Calculated properties

At the PBE+D3(BJ) level, a neutral Se vacancy in Mo2S3Se (P3m1) (24-atom cell, from the pure elements) shows a defect formation energy of 2.74 eV.

According to rev-vdW-DF2, the Sb_Bi^{×} defect in Ge2BiSbS5 (No. 160) (vs. pure elements, 36 atoms/cell) has a defect formation energy of 0.15 eV.

At the GGA-PBEsol level, the C_N defect in ordered Ga0.25Al0.75N (No. 215) (12.5% C doping) shows an a of 4.438 Å, an avg. dopant–NN distance (4 neighbors) of 1.952 Å and a relative change in volume per atom of 2.112 %.

According to r²SCAN, NaCrF4 (No. 10) has a maximum local spin moment of 2.355 Bohr magnetons.